When Pd2Ru3Sc6 in Immm, #71 is calculated with DFT-PBEsol, the electronic DOS in a window of about ±0.4 eV centered on the Fermi energy is 0.513 states/eV per atom.
When SnSc3N2 in P63/mmc, #194 is calculated with DFT-HSE06, the electronic DOS in a window of about ±0.4 eV centered on the Fermi energy is 0.193 states/eV per atom, the polycrystalline shear modulus in the Voigt-Reuss-Hill approximation is 104.0 GPa, the VRH-averaged elastic modulus E is 250.8 GPa, the elastic stiffness coefficient c11 is 292.3 GPa, the elastic stiffness coefficient c12 is 79.00 GPa and the elastic stiffness coefficient c13 is 62.76 GPa.
When Mn3Pt7 in C2/m (no spin) is calculated with DFT-PBEsol, the electronic DOS in a window of about ±0.4 eV centered on the Fermi energy is 1.613 states/eV per atom and the total energy relative to the ferromagnetically initialized calculation is 813.7 meV per Mn atom.
We ran r2SCAN-L on CrTiWC3 in P-6m2, #187 (P-6m2 configuration, 14% heteroatomic pairs) and found that its electronic DOS in a window of about ±0.4 eV centered on the Fermi energy is 0.492 states/eV per atom, its electron spin polarization in an energy window around EF is 19.20 % and its maximum spin magnetic moment on a single atom is 0.374 μ_B.
When W3NbSSe7 in P3m1, #156 (at a pressure of 3 GPa) is calculated with HSE06+D3(BJ), the electronic DOS in a window of about ±0.4 eV centered on the Fermi energy is 0.170 states/eV per atom.
We ran DFT-PBEsol on Ag2Mn2AsS6 in C2/c, #15 and found that its electronic DOS in a window of about ±0.4 eV centered on the Fermi energy is 0.390 states/eV per atom and its electron spin polarization in an energy window around EF is -51.20 %.
When Sn3Hf2Te10 in P-3m1, #164 (+1% biaxial strain parallel to (0001)) is calculated with r2SCAN+D3(BJ), the electronic DOS in a window of about ±0.4 eV centered on the Fermi energy is 0.294 states/eV per atom, the strain energy per atom is 1.704 meV per atom and the average of the two in-plane principal stresses (tension taken as positive) is 0.790 GPa.
We ran DFT (LDA) on NbTaAuSb3 in I212121, #24 and found that its electronic DOS in a window of about ±0.4 eV centered on the Fermi energy is 0.534 states/eV per atom.